Crystal; Symmetry; Theory; Result
monoclinic Li₂HPO₃·H₂O; P2₁/c, #14; r2SCAN+rVV10 shifted to the HSE06 gap; "n_∞ 1.54; high-frequency dielectric constant ε_∞ 2.36; index of refraction at 589 nm 1.55; long-wavelength birefringence 0.026; birefringence Δn at 589 nm 0.026; Abbe number V_d 73"
monoclinic C₇H₃N₂O₆Rb; C2/c, #15; r2SCAN+rVV10; "electron effective mass at 6° from c* 1.7 m0; electron effective mass in a direction tilted 6 degrees from the a axis 4.8 m0; conduction-band effective mass along b 11 m0"